monoclinic Na3Fe2(PO4)3 (C2/c) by DFT (r2SCAN) => largest atomic moment 3.91 μB, magnetisation 0.00 T, lead of parallel spins over the best other order -28 meV per magnetic atom
Ca5SnBr6 (C2/m), gap: HSE06, wavelength: 589, thickness: 500 by r²SCAN+rVV10 => calculated Kane energy of the transition across the least direct gap 0.47 eV
NdCo4B4 (P42/n) by DFT (PBE) (remark: 4f levels left out) => calculated band gap 0.00 eV
BaB2O3F2 (P21) by DFT (r2SCAN) => shear modulus 61 GPa, Young's modulus 151 GPa
Li3Zn2B2O5(BO3) (Amm2) by DFT (r2SCAN) => volume 9.4 Å³ per atom
Li2MnS2 (Fdd2) by DFT (r2SCAN) => energy of formation -1.33 eV per atom
GdNi2 (Fd-3m) by DFT (PBE) => density 9.74 g/cm³, energy above competing phases -20 meV/atom, cohesive energy 4.81 eV/atom, states at Fermi level 0.38 per eV per atom
HgCl (P21/c) by r²SCAN+rVV10 => energy of formation -0.72 eV per atom [measured: Hg2Cl2 (I4/mmm): formation enthalpy = -262 kJ/mol (calorimetry)]
Ni7Ti2O11 (C2/m) by r²SCAN+U => energy of formation -1.78 eV per atom
Sr3In2Si3O12 (Ia-3d) by DFT (r2SCAN) => energy of formation -2.90 eV per atom
NaBaPt4Ga2 (P-6m2) by DFT (r2SCAN) => volume 22.2 Å³ per atom
MoSCl (F-43m) by HSEsol => net moment 0.00 μB per atom
KV3O5 (P1) by r²SCAN+U => density 4.20 g/cm³, energy above competing phases 9 meV/atom
CaBe2N2 (I4/mcm) by an optimally tuned hybrid (PBE-based) => calculated excess of the least direct gap over the band gap, by the optimally tuned hybrid 0.11 eV, tuned share of exact exchange at short range 24.5 %, spread of the Wannier function that it's tuned on 1.67 Å²
SrCuAlS3 (Cmcm) by DFT (r2SCAN) => electronic permittivity by r2SCAN 6.46
Na3BiCdO5 (P-1), compare: mixture by PBEsol against the same mixture => energy in PBEsol above the mixture of its competing phases -1 meV per atom